Relaxed structures from a DFT study of interstitial H near the interface of Si4O5N2 on Si(001)

They can include metastable forms and reference structures, such as a clean host or a free molecule. Learned potentials proposed many of the starting structures, and made any amorphous part.

A periodic cell (H13N44O108Si308, net moment 1 μB), relaxed in HSE06:
473
Lattice="11.5491 11.5491 0 -11.5491 11.5491 0 -0.5436 -0.5228 28.8671" pbc="T T T"
O -0.628 7.276 0.174
O -0.637 18.834 0.158
O -8.247 11.317 0.345
O 3.303 11.321 0.35
O -11.157 11.351 0.325
O 0.39 11.355 0.337
Si -1.25 11.406 0.541
Si 10.3 11.42 0.515
Si -2.246 3.829 0.581
O 5.153 6.028 0.615
Si -6.606 11.245 0.632
Si 4.944 11.246 0.637
Si -2.25 15.375 0.575
O 5.149 17.575 0.618
Si 2.196 3.562 0.66
Si -6.974 7.535 0.679
Si 4.577 7.536 0.681
Si 2.209 15.118 0.694
Si -6.366 14.837 0.83
Si 5.188 14.835 0.843
Si -2.071 7.443 1.008
Si 2.278 7.584 1.041
Si -2.075 18.995 0.999
Si 2.277 19.132 1.045
Si -9.704 11.351 1.137
Si 1.846 11.353 1.143
Si -1.983 13.333 1.832
Si 9.566 13.334 1.83
O -5.987 8.073 1.856
O 5.558 8.072 1.864
Si 1.798 5.522 2.039
Si -1.989 9.568 1.986
Si 9.555 9.576 1.967
Si -6.063 13.007 2.134
Si 5.486 13.004 2.145
Si -6.079 16.783 2.052
Si 5.47 16.785 2.057
Si 1.803 17.076 2.058
Si -2.168 5.512 2.233
Si -9.705 13.379 2.24
Si -2.167 17.062 2.225
Si -6.011 9.663 2.298
Si 5.535 9.663 2.303
Si 1.849 13.376 2.256
Si 1.819 9.422 2.397
Si 1.817 20.973 2.395
Si -3.966 13.271 3.268
Si 7.585 13.266 3.27
Si -0.189 1.861 3.418
Si -4.154 5.6 3.427
Si -0.145 5.557 3.435
Si -3.93 9.649 3.4
Si 7.62 9.651 3.396
Si -0.19 13.403 3.424
Si -0.149 17.105 3.436
Si -4.152 17.151 3.422
Si 3.651 5.56 3.517
Si -0.205 9.45 3.533
Si 3.656 17.111 3.528
Si -0.212 21.004 3.521
Si -7.845 13.275 3.633
Si 3.707 13.268 3.647
Si -7.857 9.568 3.747
Si 3.692 9.566 3.752
Si -4.046 7.607 4.71
Si 7.5 7.609 4.707
Si -4.052 15.199 4.739
Si 7.5 15.193 4.739
Si -0.188 7.493 4.821
Si -0.177 11.444 4.794
Si -3.959 11.486 4.82
Si 7.584 11.482 4.824
Si 11.363 11.45 4.784
Si -0.196 19.047 4.814
Si -0.168 3.704 4.864
Si 3.702 7.513 4.88
Si -7.846 15.234 4.919
Si -0.176 15.248 4.862
Si 3.704 15.231 4.924
Si 3.702 19.066 4.882
Si 3.648 11.445 5.065
Si -7.902 11.452 5.052
Si -2.138 7.529 6.138
Si -2.143 19.083 6.137
Si -2.132 3.698 6.163
Si 1.75 3.687 6.235
Si 1.741 7.533 6.188
Si -5.904 7.557 6.185
Si 5.643 7.559 6.188
Si -9.88 11.442 6.245
Si -5.884 11.437 6.215
Si -2.066 11.442 6.194
Si 5.663 11.424 6.23
Si 9.479 11.446 6.193
Si -5.905 15.232 6.219
Si -2.137 15.247 6.164
Si 1.743 15.222 6.227
Si 5.649 15.216 6.218
Si 1.734 19.083 6.181
Si 1.675 11.427 6.263
Si -5.9 5.623 7.544
Si -2.125 5.626 7.539
Si -5.919 9.491 7.535
Si -2.091 9.476 7.508
Si 1.728 9.466 7.543
Si 9.444 9.482 7.507
Si -2.137 17.179 7.536
Si 1.711 21.031 7.517
Si 1.723 1.786 7.605
Si 1.748 5.632 7.575
Si 5.622 9.481 7.559
Si -5.918 13.327 7.587
Si -2.088 13.341 7.57
Si 1.728 13.327 7.61
Si 5.629 13.314 7.598
Si 9.455 13.343 7.571
Si -5.908 17.186 7.56
Si 1.733 17.167 7.555
Si -7.892 9.514 8.835
Si -4.014 5.626 8.938
Si -0.187 5.632 8.919
Si 3.688 5.656 8.924
Si -4.002 9.492 8.894
Si -0.174 9.478 8.898
Si 3.663 9.488 8.891
Si 7.542 9.495 8.911
Si -7.868 13.324 8.904
Si -4.007 13.317 8.934
Si 3.68 13.297 8.918
Si 7.54 13.31 8.944
Si -4.019 17.19 8.946
Si -0.2 17.18 8.909
Si 3.683 17.162 8.878
Si -0.186 21.045 8.886
Si -0.183 1.784 8.951
Si -0.177 13.327 8.954
Si 3.677 3.699 10.248
Si -7.904 7.59 10.169
Si -7.888 11.401 10.249
Si 3.681 15.223 10.249
Si -0.177 19.142 10.24
Si -0.174 -0.155 10.3
Si -4.026 3.685 10.273
Si -0.169 3.7 10.285
Si -4.011 7.581 10.255
Si -0.152 7.581 10.269
Si 3.665 7.602 10.301
Si 7.527 7.592 10.281
Si -4.017 11.393 10.299
Si -0.152 11.381 10.299
Si 3.665 11.381 10.288
Si 7.527 11.394 10.321
Si -4.024 15.241 10.264
Si -0.171 15.248 10.281
Si -6.001 7.617 11.515
Si -2.104 3.652 11.604
Si 1.771 3.678 11.632
Si -2.071 7.603 11.598
Si -5.986 11.399 11.62
Si -2.076 11.388 11.646
Si -2.107 15.207 11.6
Si 1.771 15.217 11.626
Si 5.593 15.224 11.617
Si -5.956 15.256 11.601
Si 1.76 19.136 11.583
Si -2.081 19.178 11.603
Si 1.74 7.584 11.702
Si 5.602 7.648 11.65
Si -9.777 11.407 11.657
Si 1.773 11.376 11.695
Si 5.569 11.393 11.664
Si 9.46 11.402 11.677
Si -2.035 5.622 12.823
Si -5.995 5.691 12.812
Si -2.02 17.191 12.805
Si 5.611 5.67 12.891
Si 1.821 17.188 12.893
Si -2.105 1.774 13.042
Si 1.742 1.774 13.049
Si 1.79 5.593 12.981
Si -9.763 9.479 13.017
Si -6.023 9.47 12.972
Si -2.104 9.488 13.03
Si -6.006 13.332 12.965
Si -2.099 13.302 13.008
Si 5.559 13.309 13.021
Si 1.76 9.498 13.149
Si 5.593 9.537 13.121
Si 9.433 9.503 13.068
Si 1.745 13.306 13.051
Si -4.012 5.757 13.996
Si -3.93 17.278 14.08
Si -0.125 17.11 14.162
Si -0.188 5.488 14.252
Si 3.747 5.639 14.322
Si -4.098 9.499 14.301
Si -4.081 13.237 14.289
Si 3.726 17.229 14.281
Si -0.191 1.752 14.433
Si -0.196 13.307 14.417
Si 7.486 13.284 14.371
Si -7.876 13.358 14.417
Si 3.663 13.357 14.44
Si -0.146 21.028 14.357
Si -7.87 9.433 14.456
Si -0.231 9.519 14.475
Si 7.531 9.624 14.508
Si 3.704 9.452 14.57
Si -4.163 3.87 15.274
Si -3.946 15.317 15.309
Si -0.103 7.418 15.537
Si -4.017 7.528 15.521
Si -0.056 19 15.499
Si -3.984 19.098 15.593
Si -4.286 11.346 15.719
Si -7.941 11.408 15.746
Si -0.059 15.298 15.677
Si 3.674 15.369 15.726
Si -0.245 -0.196 15.791
Si -0.224 3.663 15.829
Si 3.719 3.772 15.768
Si -7.783 7.479 15.836
Si 3.797 7.422 15.891
Si -0.418 11.461 15.905
Si 3.64 11.46 15.853
Si 7.574 11.548 16.041
Si -2.062 7.153 16.742
Si -2.107 15.562 16.729
Si -5.694 15.82 16.728
Si -2.438 3.928 16.757
Si 5.675 16.01 16.768
Si -1.985 18.792 16.758
Si -5.741 6.809 16.913
Si 1.723 6.892 16.927
Si 1.737 18.454 16.91
Si 1.773 4.377 17.048
Si 5.857 6.668 16.955
Si -9.873 11.738 17.011
H -9.836 13.236 17.007
H 1.663 13.298 17.029
Si 1.807 15.96 17.047
Si 1.617 11.8 17.055
Si -6.16 11.324 17.246
Si 5.533 11.544 17.31
N -2.142 17.155 17.336
N -2.241 5.51 17.407
Si 9.625 11.548 17.474
O -3.418 12.748 17.626
O -3.219 2.821 17.77
Si -2.013 11.839 17.754
H -2.171 14.752 17.957
O -5.037 15.072 18.076
O 1.41 7.85 18.234
O -6.364 9.948 18.161
O 5.361 10.149 18.216
O 1.41 19.38 18.232
O 6.063 15.525 18.324
N -1.825 7.759 18.375
N -6.022 12.657 18.412
N 5.661 12.93 18.419
N -1.74 19.291 18.423
O -1.319 1.142 18.521
O 2 3.71 18.537
O 6.304 6.896 18.517
O -5.222 6.995 18.464
O 9.395 10.302 18.483
O -2.25 10.432 18.533
Si -4.564 13.576 18.477
O 2.005 15.278 18.542
Si 6.926 14.175 18.589
O -1.131 12.789 18.735
Si -1.834 6.123 18.932
Si -1.812 17.649 18.916
O -0.401 5.568 19.442
Si -2.224 9.054 19.405
Si -9.753 11.483 19.352
Si 1.853 11.558 19.391
Si -2.2 20.551 19.442
O -0.412 17.034 19.456
O 3.421 8.715 19.568
Si -7.19 9.884 19.582
Si 4.427 9.988 19.556
N 3.571 11.499 19.599
Si 1.819 8.412 19.688
O -8.18 8.613 19.688
N -8.058 11.384 19.659
Si 1.76 19.918 19.708
Si -7.06 12.788 19.797
Si 4.568 12.914 19.793
N 1.033 1.496 19.927
Si -4.405 7.081 19.863
Si -4.401 18.615 19.891
Si -0.69 1.343 20.022
Si 1.918 3.042 20.014
N -3.778 8.688 20.031
N 7.762 8.684 20.01
N -10.43 9.985 20.031
O -4.039 13.631 19.994
Si 1.987 14.647 20.044
N -3.036 5.981 20.113
N 1.196 10.032 20.055
N 1.137 13.094 20.076
O 7.429 13.864 20.086
N -3.026 17.521 20.099
Si -0.568 12.96 20.24
N -8.078 14.046 20.557
N 3.551 14.14 20.58
O 1.371 7.149 20.694
O -1.199 9.122 20.715
O 1.3 18.68 20.71
Si 0.456 5.749 20.811
O -6.158 9.725 20.808
O 5.394 9.75 20.825
O 7.566 11.251 20.828
Si 0.43 17.267 20.823
O -1.246 20.633 20.801
O -1.387 2.524 20.891
O 1.318 4.322 20.933
H -5.414 6.825 20.896
H 6.153 6.822 20.938
O 10.601 11.579 20.914
O -3.969 11.193 20.97
O 1.356 15.895 20.966
Si -4.57 9.712 21.125
Si 6.994 9.759 21.082
O -0.867 11.614 21.061
O -1.328 14.12 21.067
Si -0.079 10.216 21.201
Si 7.068 12.746 21.225
Si -0.132 21.768 21.19
N -6.175 12.718 21.316
Si -4.488 12.697 21.253
N 5.393 12.727 21.34
Si -2.522 5.668 21.718
Si -2.535 17.228 21.715
N -0.79 5.901 22.029
N -0.808 17.418 22.038
H -8.618 12.064 22.105
H 2.926 12.115 22.075
Si -7.655 13.166 22.073
Si 3.915 13.195 22.076
O -2.898 4.173 22.197
O -2.97 15.755 22.222
Si -2.279 2.689 22.257
Si -2.332 14.284 22.348
O 8.01 13.227 22.444
O -3.604 13.279 22.466
O -3.45 18.282 22.538
O -3.469 6.675 22.56
O -4.306 9.214 22.646
O 7.288 9.281 22.613
O 0.587 10.297 22.686
O -11.015 10.392 22.669
Si -4.357 7.76 23.342
Si 7.216 7.827 23.32
O -5.936 7.355 23.392
O 5.632 7.43 23.377
O -1.374 2.45 23.566
O -7.577 13.598 23.644
H 1.237 4.719 23.742
Si -0.593 6.169 23.727
O 3.979 13.601 23.656
O -1.486 14.058 23.69
H 1.264 16.303 23.727
Si -0.6 17.715 23.726
O -0.744 7.746 24.106
O -0.753 19.298 24.078
Si -10.544 10.897 24.163
Si 1.003 10.886 24.164
N 0.85 5.456 24.314
H -4.489 15.948 24.335
N 0.842 17.004 24.319
H -4.473 4.354 24.372
O -8.329 8.064 24.354
O 3.225 8.094 24.354
O -9.042 11.502 24.365
O 2.494 11.518 24.371
O -1.912 5.539 24.453
O -1.92 17.099 24.455
O 0.047 0.554 24.633
O 0.005 12.092 24.553
Si -6.855 7.482 24.716
Si 4.705 7.515 24.701
Si -1.069 1.668 24.944
N -3.739 7.723 24.936
Si -7.961 12.594 24.911
Si 3.585 12.599 24.919
N -3.727 19.305 24.922
Si -1.076 13.204 24.989
N 0.88 21.033 25.121
N -4.438 4.938 25.193
N 0.879 9.498 25.158
N -4.446 16.51 25.172
Si -3.166 6.076 25.331
Si -3.176 17.647 25.318
O -6.951 6.01 25.418
O 4.604 6.032 25.385
Si -0.637 8.754 25.377
O -6.642 11.807 25.422
O 4.901 11.808 25.433
Si -0.643 20.304 25.35
O -1.771 9.894 25.479
O 9.786 9.91 25.46
Si -9.362 8.489 25.551
Si 2.194 8.5 25.56
O 9.205 12.465 25.6
O -2.328 12.449 25.678
N -6.184 8.606 25.834
N 5.372 8.62 25.838
O -0.558 2.776 25.99
Si 1.343 5.543 25.967
Si -4.504 8.818 26.046
Si 7.053 8.835 26.044
N -4.286 10.541 26.044
N 7.267 10.555 26.041
O -0.487 14.273 26.031
Si 1.337 17.087 25.971
O -8.502 13.51 26.128
O 3.043 13.511 26.138
Si -5.808 5.135 26.197
O 1.802 7.07 26.215
Si -5.814 16.699 26.177
O 1.795 18.615 26.222
Si -2.658 10.991 26.292
Si 8.897 11.018 26.258
O 2.475 4.468 26.391
O 2.467 16.014 26.408
O -0.65 7.91 26.749
O -8.601 9.361 26.665
O 2.956 9.362 26.679
Si -5.632 11.459 26.661
Si 5.919 11.462 26.665
O -0.659 19.454 26.72
N -6.451 15.228 26.804
N 5.098 15.219 26.82
N -2.682 17.715 26.939
N 0.003 5.246 27.013
N -2.669 6.158 26.95
Si -8.144 14.842 27.015
Si 3.402 14.84 27.03
N -0.009 16.79 27.009
Si -7.107 9.091 27.186
Si 4.452 9.094 27.194
O -5.088 12.841 27.307
O 6.467 12.841 27.314
Si -0.402 3.609 27.357
O -5.239 6.019 27.444
Si -1.081 6.505 27.439
Si -0.393 15.153 27.374
O -5.25 17.58 27.428
Si -1.093 18.055 27.423
O -4.102 8.372 27.56
O 7.451 8.381 27.557
O 9.226 11.024 27.85
N -6.465 10.531 27.888
N 5.092 10.534 27.896
O -2.346 10.972 27.884
Si -5.483 14.296 27.936
Si 6.072 14.292 27.949
Si -3.92 18.348 27.948
Si -3.91 6.793 27.955
O 0.714 2.835 28.217
O -7.184 7.891 28.246
O -1.666 3.59 28.328
O 4.378 7.893 28.252
O 0.705 14.402 28.271
O -1.688 15.13 28.303
O -4.12 3.416 28.506
H 1.22 7.295 28.55
O -4.132 14.966 28.511
H 1.215 18.833 28.554
N -8.364 14.544 28.73
N 3.188 14.541 28.745

A periodic cell (H13N44O108Si308, charge -1), relaxed in HSE06:
473
Lattice="11.5491 11.5491 0 -11.5491 11.5491 0 -0.5436 -0.5228 28.8671" pbc="T T T"
O -0.629 7.278 0.168
O -0.638 18.826 0.152
O -8.248 11.318 0.348
O 3.302 11.319 0.346
O -11.157 11.353 0.325
O 0.392 11.353 0.331
Si -1.249 11.413 0.528
Si 10.3 11.417 0.516
Si -2.249 3.827 0.578
O 5.158 6.029 0.617
Si -6.607 11.246 0.635
Si 4.943 11.246 0.632
Si -2.249 15.374 0.57
O 5.146 17.577 0.616
Si 2.19 3.567 0.67
Si -6.975 7.537 0.679
Si 4.578 7.536 0.68
Si 2.198 15.114 0.673
Si -6.37 14.84 0.838
Si 5.18 14.835 0.834
Si -2.07 7.444 1.006
Si 2.279 7.584 1.044
Si -2.075 18.993 0.995
Si 2.275 19.133 1.044
Si -9.705 11.352 1.139
Si 1.846 11.351 1.14
Si -1.981 13.334 1.831
Si 9.568 13.334 1.83
O -5.987 8.074 1.856
O 5.561 8.075 1.86
Si 1.797 5.525 2.048
Si -1.987 9.571 1.979
Si 9.559 9.573 1.968
Si 1.801 17.073 2.049
Si -6.062 13.007 2.138
Si 5.486 13.005 2.138
Si -6.076 16.785 2.057
Si 5.468 16.783 2.053
Si -2.167 5.512 2.23
Si -9.706 13.379 2.245
Si 1.847 13.377 2.248
Si -2.163 17.061 2.221
Si -6.01 9.663 2.3
Si 5.539 9.665 2.3
Si 1.822 9.423 2.397
Si 1.819 20.973 2.397
Si -3.963 13.271 3.269
Si 7.586 13.267 3.268
Si -0.188 1.86 3.423
Si -4.153 5.6 3.424
Si -0.146 5.558 3.439
Si 7.623 9.65 3.396
Si -3.926 9.65 3.399
Si -0.187 13.404 3.424
Si -4.147 17.149 3.422
Si -0.146 17.105 3.435
Si 3.654 5.561 3.522
Si -0.204 9.451 3.531
Si 3.654 17.11 3.523
Si -0.209 21.003 3.525
Si -7.844 13.274 3.638
Si 3.706 13.269 3.641
Si -7.855 9.568 3.75
Si 3.695 9.566 3.751
Si -4.041 7.607 4.709
Si 7.507 7.607 4.709
Si -4.045 15.198 4.742
Si 7.505 15.195 4.738
Si -0.185 7.495 4.825
Si -0.173 11.444 4.796
Si 11.368 11.45 4.789
Si -3.954 11.486 4.822
Si 7.589 11.482 4.823
Si -0.19 19.045 4.818
Si -0.164 3.704 4.868
Si 3.707 7.514 4.884
Si -7.84 15.235 4.924
Si -0.169 15.249 4.863
Si 3.708 15.231 4.923
Si 3.705 19.064 4.882
Si 3.651 11.447 5.063
Si -7.898 11.451 5.058
Si -2.134 7.531 6.142
Si -2.136 19.081 6.141
Si -2.128 3.7 6.166
Si 1.756 3.687 6.24
Si 1.747 7.532 6.194
Si -5.898 7.559 6.185
Si 5.651 7.556 6.191
Si -5.877 11.437 6.22
Si -2.061 11.443 6.198
Si 5.668 11.424 6.228
Si 9.483 11.445 6.195
Si -5.896 15.23 6.222
Si -2.129 15.247 6.168
Si 1.749 15.224 6.231
Si 5.654 15.218 6.217
Si 1.74 19.083 6.187
Si -9.874 11.441 6.253
Si 1.681 11.427 6.266
Si -5.889 5.626 7.545
Si -2.117 5.628 7.543
Si -5.91 9.492 7.541
Si -2.086 9.478 7.513
Si 1.735 9.466 7.549
Si 9.453 9.481 7.51
Si -2.127 17.178 7.542
Si 1.72 21.03 7.527
Si 1.734 1.787 7.612
Si 1.76 5.629 7.584
Si 5.63 9.481 7.558
Si -5.908 13.326 7.594
Si -2.082 13.342 7.576
Si 1.733 13.328 7.613
Si 5.637 13.316 7.596
Si 9.463 13.344 7.572
Si -5.896 17.182 7.564
Si 1.743 17.169 7.564
Si -7.88 9.519 8.846
Si -4.005 5.632 8.943
Si -0.179 5.634 8.925
Si 3.705 5.645 8.933
Si -3.994 9.496 8.904
Si -0.169 9.482 8.905
Si 3.675 9.484 8.893
Si 7.549 9.494 8.913
Si -7.856 13.324 8.914
Si -3.999 13.315 8.944
Si 3.689 13.299 8.916
Si 7.547 13.312 8.944
Si -0.191 17.178 8.919
Si 3.698 17.173 8.885
Si -0.179 21.043 8.894
Si -0.174 1.785 8.954
Si -0.17 13.327 8.961
Si -4.008 17.184 8.954
Si -7.882 7.599 10.186
Si 3.695 15.228 10.245
Si -0.162 -0.153 10.304
Si -4.014 3.687 10.273
Si -0.157 3.7 10.29
Si -3.999 7.585 10.266
Si -0.146 7.584 10.274
Si 3.683 7.593 10.301
Si 7.54 7.589 10.284
Si -7.87 11.405 10.264
Si -4.005 11.394 10.314
Si -0.15 11.384 10.309
Si 3.675 11.382 10.284
Si 7.537 11.395 10.32
Si -7.849 15.24 10.27
Si -4.012 15.237 10.279
Si -0.164 15.246 10.292
Si -0.167 19.141 10.252
Si -5.98 7.637 11.542
Si -2.093 3.654 11.608
Si 1.782 3.675 11.639
Si -2.062 7.614 11.612
Si -5.97 11.404 11.645
Si -5.932 15.236 11.634
Si -2.097 15.194 11.62
Si 1.789 15.222 11.622
Si 5.605 15.229 11.615
Si 1.775 19.144 11.592
Si -2.075 19.172 11.614
Si 1.756 7.582 11.692
Si 5.62 7.637 11.656
Si -9.765 11.411 11.663
Si -2.068 11.391 11.668
Si 1.786 11.379 11.691
Si 5.578 11.393 11.661
Si 9.47 11.404 11.678
Si -2.028 5.625 12.825
Si -5.986 5.694 12.814
Si -2.021 17.182 12.818
Si 5.629 5.661 12.909
Si 1.83 17.191 12.894
Si -2.092 1.774 13.046
Si 1.794 5.596 12.979
Si -9.742 9.488 13.028
Si -5.979 9.487 13.013
Si -5.955 13.318 13.02
Si -2.094 13.298 13.045
Si 1.763 13.314 13.042
Si 5.573 13.312 13.016
Si 1.76 1.774 13.06
Si -2.098 9.492 13.058
Si 1.777 9.491 13.132
Si 5.608 9.534 13.114
Si 9.447 9.506 13.069
Si -4.005 5.759 13.998
Si -3.92 17.246 14.118
Si -0.117 17.108 14.161
Si -0.184 5.493 14.255
Si 3.748 5.643 14.319
Si 3.734 17.234 14.283
Si -0.178 1.75 14.439
Si -4.071 9.559 14.372
Si -4.046 13.179 14.387
Si -0.162 13.283 14.415
Si 7.496 13.284 14.371
Si -7.857 13.355 14.431
Si 3.68 13.359 14.433
Si -0.131 21.035 14.358
Si -7.848 9.453 14.472
Si -0.195 9.537 14.465
Si 7.543 9.628 14.503
Si 3.717 9.455 14.553
Si -4.161 3.869 15.272
Si -3.938 15.286 15.372
Si -0.104 7.431 15.53
Si -4.012 7.537 15.511
Si -0.049 19.004 15.493
Si -3.976 19.105 15.587
Si -0.052 15.287 15.661
Si 3.68 15.37 15.723
Si -0.226 -0.197 15.802
Si -0.222 3.664 15.83
Si 3.717 3.782 15.767
Si -7.775 7.487 15.838
Si -7.892 11.419 15.783
Si 3.673 11.458 15.839
Si 3.792 7.434 15.879
Si -0.375 11.453 15.914
Si -4.046 11.33 15.951
Si 7.588 11.549 16.043
Si -2.066 7.155 16.74
Si -5.713 15.853 16.747
Si -2.44 3.926 16.757
Si -2.078 15.563 16.761
Si 5.676 16.015 16.765
Si -1.979 18.81 16.753
Si 5.851 6.696 16.94
Si -5.732 6.814 16.909
Si 1.718 6.892 16.916
Si 1.741 18.453 16.904
Si 1.773 4.379 17.049
Si -9.848 11.739 17.015
Si 1.655 11.791 17.018
H -9.831 13.238 17.018
H 1.735 13.29 17.019
Si 1.802 15.959 17.03
Si -6.096 11.361 17.284
Si 5.544 11.541 17.306
N -2.129 17.175 17.322
N -2.244 5.507 17.404
Si 9.63 11.549 17.473
Si -2.233 11.782 17.597
O -3.226 2.82 17.77
O -3.47 12.983 17.756
H -2.062 14.805 18.02
O 1.404 7.838 18.23
O -6.362 9.986 18.203
O 5.361 10.152 18.221
O -5.155 15.184 18.168
O 1.404 19.37 18.23
O 6.058 15.527 18.323
N -1.85 7.757 18.375
N 5.65 12.931 18.412
N -1.744 19.306 18.423
O -1.327 1.146 18.524
O 1.994 3.717 18.543
O 6.292 6.918 18.506
O -5.227 6.999 18.464
O 9.385 10.313 18.492
O -2.323 10.421 18.539
N -6.069 12.704 18.467
O 1.986 15.293 18.531
O -1.186 12.667 18.606
Si -4.654 13.695 18.573
Si 6.916 14.175 18.586
Si -1.851 6.126 18.93
Si -1.818 17.66 18.906
Si 1.831 11.551 19.349
O -0.416 5.57 19.442
Si -2.253 9.063 19.396
Si -9.768 11.482 19.356
O -0.422 17.042 19.448
Si -2.212 20.559 19.445
O 3.413 8.711 19.561
Si -7.204 9.891 19.605
Si 4.413 9.989 19.552
N 3.553 11.495 19.594
Si 1.808 8.412 19.679
O -8.195 8.616 19.688
N -8.088 11.379 19.709
Si 1.748 19.913 19.704
Si -7.097 12.784 19.847
Si 4.542 12.912 19.777
N 1.017 1.501 19.928
Si -4.421 7.084 19.87
Si -4.411 18.619 19.879
Si -0.703 1.347 20.026
Si 1.901 3.048 20.019
N 7.749 8.689 20.009
N -10.454 9.978 20.025
N 1.183 10.027 20.036
N 1.075 13.083 20.001
Si 1.935 14.625 20.017
N -3.051 5.979 20.114
N -3.798 8.686 20.054
Si -0.651 12.907 20.1
O -4.202 13.754 20.117
O 7.419 13.861 20.084
N -3.035 17.526 20.087
N -8.106 14.057 20.59
N 3.502 14.122 20.563
O 1.361 7.151 20.692
O -1.212 9.104 20.704
O 1.291 18.673 20.709
Si 0.443 5.756 20.806
O -6.184 9.706 20.84
O 5.378 9.75 20.827
O 7.546 11.252 20.846
Si 0.418 17.26 20.815
O -1.267 20.637 20.812
O -1.406 2.523 20.897
O 1.298 4.328 20.937
H -5.432 6.805 20.895
H 6.146 6.821 20.929
O 10.592 11.583 20.922
O -4.03 11.225 20.954
O -0.894 11.601 21.016
O -1.415 14.065 20.958
O 1.322 15.875 20.957
Si -4.59 9.727 21.128
Si 6.977 9.757 21.083
Si -0.101 10.215 21.171
Si 7.044 12.751 21.225
Si -0.146 21.767 21.19
Si -4.563 12.714 21.311
N 5.367 12.74 21.327
N -6.25 12.677 21.396
Si -2.533 5.674 21.715
Si -2.547 17.209 21.7
N -0.801 5.903 22.028
N -0.821 17.414 22.03
H -8.743 12.125 22.142
H 2.897 12.104 22.068
Si -7.726 13.178 22.11
Si 3.88 13.189 22.057
O -2.911 4.18 22.205
O -2.962 15.73 22.2
Si -2.301 2.692 22.259
Si -2.344 14.243 22.29
O 7.981 13.238 22.447
O -3.625 13.257 22.508
O -3.465 18.253 22.539
O -3.472 6.685 22.564
O 7.275 9.265 22.61
O -4.304 9.238 22.655
O 0.565 10.306 22.666
O -11.021 10.386 22.67
Si -4.356 7.779 23.338
Si 7.207 7.807 23.311
O -5.935 7.369 23.392
O 5.622 7.412 23.375
O -1.398 2.447 23.571
O 3.956 13.595 23.64
O -1.449 14.025 23.612
H 1.26 4.754 23.72
Si -0.602 6.169 23.722
O -7.629 13.613 23.681
H 1.255 16.3 23.716
Si -0.613 17.706 23.716
O -0.759 7.746 24.101
Si 0.998 10.879 24.141
O -0.767 19.289 24.077
Si -10.553 10.89 24.164
N 0.842 5.457 24.312
H -4.491 15.926 24.344
N 0.834 17.001 24.309
H -4.48 4.367 24.363
O -8.332 8.069 24.355
O 3.22 8.085 24.35
O -9.052 11.488 24.395
O 2.493 11.501 24.359
O -1.915 5.539 24.457
O -1.926 17.085 24.456
O 0.036 0.55 24.627
O 0.015 12.086 24.563
Si -6.855 7.491 24.713
Si 4.698 7.506 24.698
Si -1.078 1.665 24.943
N -3.742 7.732 24.937
Si -7.981 12.592 24.937
Si 3.577 12.592 24.903
Si -1.078 13.204 24.944
N -3.737 19.294 24.916
N 0.875 9.49 25.139
N 0.87 21.025 25.12
N -4.442 4.944 25.19
N -4.453 16.499 25.174
Si -3.171 6.083 25.326
Si -3.183 17.637 25.314
Si -0.652 20.295 25.346
O -6.952 6.018 25.416
O 4.596 6.026 25.388
Si -0.642 8.755 25.368
O -6.649 11.815 25.431
O 4.898 11.806 25.42
O -1.773 9.897 25.476
O 9.778 9.902 25.459
Si -9.368 8.486 25.55
Si 2.188 8.495 25.552
O -2.336 12.454 25.637
O 9.201 12.46 25.609
N -6.187 8.614 25.835
N 5.366 8.615 25.833
O -0.557 2.768 25.991
Si 1.338 5.54 25.962
Si -4.506 8.825 26.047
Si 7.047 8.828 26.036
N -4.289 10.548 26.047
N 7.262 10.55 26.037
O -0.515 14.286 25.995
Si 1.33 17.082 25.959
O 3.042 13.505 26.127
Si -5.811 5.139 26.193
O 1.8 7.067 26.216
O -8.517 13.495 26.166
Si -5.821 16.692 26.178
O 1.79 18.609 26.217
Si -2.658 11.005 26.276
Si 8.892 11.011 26.26
O 2.467 4.462 26.391
O 2.462 16.009 26.392
O -0.652 7.911 26.741
O -8.609 9.355 26.669
O 2.95 9.359 26.672
Si -5.635 11.462 26.664
Si 5.912 11.461 26.655
O -0.665 19.448 26.718
N -6.459 15.225 26.809
N 5.094 15.221 26.812
N -2.674 6.163 26.947
N -2.688 17.709 26.936
N -0.004 5.245 27.007
Si -8.154 14.841 27.028
Si 3.398 14.837 27.015
N -0.014 16.784 26.999
Si -7.112 9.094 27.187
Si 4.445 9.092 27.188
O -5.09 12.843 27.315
O 6.459 12.84 27.305
Si -0.406 3.608 27.355
O -5.243 6.019 27.444
Si -1.086 6.507 27.432
Si -0.404 15.144 27.35
O -5.254 17.577 27.427
Si -1.097 18.047 27.417
O 7.447 8.377 27.549
O -4.107 8.376 27.561
N -6.469 10.533 27.89
N 5.086 10.533 27.888
O -2.337 11 27.869
O 9.221 11.014 27.852
Si -5.489 14.297 27.943
Si 6.065 14.291 27.942
Si -3.923 18.345 27.944
Si -3.914 6.796 27.954
O 0.707 2.842 28.225
O -7.184 7.893 28.247
O 4.372 7.893 28.249
O 0.7 14.393 28.243
O -1.676 3.588 28.318
O -1.693 15.116 28.29
O -4.127 3.41 28.507
O -4.137 14.969 28.516
H 1.221 7.29 28.551
H 1.214 18.836 28.552
N 3.181 14.54 28.732
N -8.37 14.554 28.743
